Calculated properties

EAM (force field) predicts that Cu8Ag in I4/mmm has a G$_H$ of 23.32 GPa, a VRH-averaged elastic modulus E of 65.51 GPa, an elastic tensor component C$_{11}$ of 154.4 GPa, an elastic tensor component C$_{12}$ of 73.56 GPa, an elastic tensor component C$_{13}$ of 112.6 GPa and an elastic tensor component C$_{33}$ of 133.3 GPa.

PBEsol predicts that NiAu in P4/nmm (at 2 GPa) has a magnetic moment of 0.2 μB per atom.